ωB97M-V//ωB97X-D3(BJ) predicts that the gas-phase dissociative ionization e⁻ + SiH(OEt) → SiH + OEt⁺ (rearranged) + 2 e⁻ (remark: not checked against measurements) has a 0 K thermochemical threshold energy of 10.93 eV. PBE0-D3(BJ)//ωB97X-D3(BJ) gives the gas-phase electron-impact dissociative ionization e + RhF6 → RhF5⁺ + F + 2e (remark: not checked against measurements) a 0 K thermochemical threshold energy of 14.52 eV. B2GP-PLYP-D3(BJ)//ωB97X-D3(BJ) predicts that the gas-phase dissociative ionization e⁻ + BiMe3 → BiMe2⁺ + CH3 + 2 e⁻ (remark: not checked against measurements) has a 0 K thermochemical threshold energy of 9.25 eV. CCSD(T)//ωB97X-D3(BJ) predicts that the gas-phase dissociative electron attachment e⁻ + PhCOOH → C7H5O (SMILES O=[C]c1ccccc1) + OH⁻ (parent molecule: benzoic acid) (remark: not checked against measurements) has a 0 K thermochemical threshold energy of 2.87 eV. r2SCAN-D4//ωB97X-D3(BJ) predicts that the reaction HCOOH(g) + e⁻ → O2CH⁻(g) + H(g) (parent molecule: formic acid) (remark: not checked against measurements) has a 0 K thermochemical threshold energy of 1.18 eV. ωB97M-V//ωB97X-D3(BJ) predicts that the gas-phase ion-pair formation e⁻ + SiMe2Ph → SiMe2⁺ + Ph⁻ + e⁻ (remark: not checked against measurements) has a 0 K thermochemical threshold energy of 9.70 eV. PBE0-D3(BJ)//ωB97X-D3(BJ) gives gas-phase BCl⁺ production via e⁻ + BCl(NH3) → BCl⁺ + NH3 + 2e⁻ (remark: not checked against measurements) a 0 K thermochemical threshold energy of 10.08 eV. B2GP-PLYP-D3(BJ)//ωB97X-D3(BJ) predicts that the gas-phase electron-impact dissociative ionization e + RuH2(CO)3 → RuH(CO)3⁺ + H + 2e (remark: not checked against measurements) has a 0 K thermochemical threshold energy of 10.23 eV. ωB97M-V//ωB97X-D3(BJ) predicts that the F⁻ + ZrCl2⁺ ion-pair channel of gas-phase ZrFCl2 under electron impact (remark: not checked against measurements) has a 0 K thermochemical threshold energy of 10.70 eV. CCSD(T)//ωB97X-D3(BJ) predicts that the gas-phase reaction e + SiF2Br → SiFBr + F⁺ + 2e (remark: not checked against measurements) has a 0 K thermochemical threshold energy of 21.92 eV. r2SCAN-D4//ωB97X-D3(BJ) gives the gas-phase dissociative electron attachment e⁻ + ZnMe(SiCl3) → ZnMe⁻ + SiCl3 (remark: not checked against measurements) a 0 K thermochemical threshold energy of 2.17 eV. B2GP-PLYP-D3(BJ)//ωB97X-D3(BJ) gives the gas-phase dissociative electron attachment e⁻ + GaMe(OMe)2 → GaMe(OMe) + OCH3⁻ (remark: not checked against measurements) a 0 K thermochemical threshold energy of 2.40 eV. B2GP-PLYP-D3(BJ)//ωB97X-D3(BJ) predicts that the gas-phase electron-impact dissociative ionization e + HfH3Cl → HfH2Cl⁺ + H + 2e (remark: not checked against measurements) has a 0 K thermochemical threshold energy of 10.68 eV. PBE0-D3(BJ)//ωB97X-D3(BJ) gives the gas-phase dissociative electron attachment e⁻ + BMe2(PH3) → BMe(PH3) + CH3⁻ (remark: not checked against measurements; a ground state's spin is unsure) a 0 K thermochemical threshold energy of 3.91 eV. PBE0-D3(BJ)//ωB97X-D3(BJ) gives fragmentation of a free ZrH molecule into atomic zirconium and the H⁻ anion upon electron capture (remark: not checked against measurements; a ground state's spin is unsure; an atom's spin-orbit lowering may be too small) a 0 K thermochemical threshold energy of 2.23 eV. ωB97M-V//ωB97X-D3(BJ) gives the gas-phase reaction e + SiF3 → SiF2 + F⁺ + 2e (remark: not checked against measurements) a 0 K thermochemical threshold energy of 21.70 eV. PBE0-D3(BJ)//ωB97X-D3(BJ) gives the gas-phase electron-impact dissociative ionization e + TiOF → TiF⁺ + O + 2e (remark: not checked against measurements) a 0 K thermochemical threshold energy of 13.55 eV. CCSD(T)//ωB97X-D3(BJ) predicts that the S⁻ + FeS⁺ ion-pair channel of gas-phase FeS2 under electron impact (remark: not checked against measurements; a ground state's spin is unsure) has a 0 K thermochemical threshold energy of 8.71 eV. r2SCAN-D4//ωB97X-D3(BJ) gives the gas-phase dissociative electron attachment e⁻ + Si(nPr)(OMe) → Si(OMe) + nPr⁻ (remark: not checked against measurements) a 0 K thermochemical threshold energy of 2.92 eV. ωB97M-V//ωB97X-D3(BJ) gives the reaction Si(O)H2(g) + e⁻ → Si(O)H⁻(g) + H(g) (remark: not checked against measurements) a 0 K thermochemical threshold energy of 1.47 eV. B2GP-PLYP-D3(BJ)//ωB97X-D3(BJ) predicts that the gas-phase dissociative electron attachment e⁻ + ZnEt(NEt2) → Zn(NEt2)⁻ + C2H5 (remark: not checked against measurements) has a 0 K thermochemical threshold energy of 1.69 eV. r2SCAN-D4//ωB97X-D3(BJ) gives fragmentation of a free IrS molecule into atomic iridium and the S⁻ anion upon electron capture (remark: not checked against measurements; includes a large, rough spin-orbit shift) a 0 K thermochemical threshold energy of 2.49 eV. ωB97M-V//ωB97X-D3(BJ) gives the gas-phase dissociative ionization e⁻ + MoCp(allyl)(CO) → MoCp(CO)⁺ + allyl + 2 e⁻ (remark: not checked against measurements; a ground state's spin is unsure) a 0 K thermochemical threshold energy of 9.77 eV. CCSD(T)//ωB97X-D3(BJ) gives the gas-phase DEA reaction AlCl(OSiH3) + e⁻ → Al(OSiH3) + Cl⁻ (remark: not checked against measurements) a 0 K thermochemical threshold energy of -0.60 eV. PBE0-D3(BJ)//ωB97X-D3(BJ) gives the Cl⁻ + CoF2⁺ ion-pair channel of gas-phase CoF2Cl under electron impact (remark: not checked against measurements) a 0 K thermochemical threshold energy of 9.57 eV. CCSD(T)//ωB97X-D3(BJ) predicts that the gas-phase dissociative electron attachment e⁻ + 4-FC6H4NH2 → C6H6N⁻ (SMILES Nc1cc[c]cc1) + F (parent molecule: 4-fluoroaniline) (remark: not checked against measurements) has a 0 K thermochemical threshold energy of 4.34 eV. CCSD(T)//ωB97X-D3(BJ) gives the gas-phase electron-impact dissociative ionization e + TiOCl → TiCl⁺ + O + 2e (remark: not checked against measurements; some of this molecule's thresholds have a large triples correction) a 0 K thermochemical threshold energy of 14.22 eV. r2SCAN-D4//ωB97X-D3(BJ) gives the gas-phase dissociative ionization e⁻ + IrCp(CO)(NCMe) → Ir(CO)(NCMe)⁺ + Cp + 2 e⁻ (NCMe: acetonitrile) (remark: not checked against measurements) a 0 K thermochemical threshold energy of 10.42 eV. ωB97M-V//ωB97X-D3(BJ) predicts that the gas-phase dissociative electron attachment e⁻ + WHF5 → WF5⁻ + H (remark: not checked against measurements) has a 0 K thermochemical threshold energy of -0.44 eV. CCSD(T)//ωB97X-D3(BJ) predicts that the gas-phase dissociative electron attachment e⁻ + SeOBr → SeO + Br⁻ (remark: not checked against measurements) has a 0 K thermochemical threshold energy of -1.52 eV. r2SCAN-D4//ωB97X-D3(BJ) predicts that the gas-phase dissociative electron attachment e⁻ + HfOI → HfI + O⁻ (remark: not checked against measurements) has a 0 K thermochemical threshold energy of 6.53 eV. ωB97M-V//ωB97X-D3(BJ) predicts that the gas-phase dissociative electron attachment e⁻ + SnF(NH2)2 → Sn(NH2)2⁻ + F (remark: not checked against measurements) has a 0 K thermochemical threshold energy of 3.06 eV.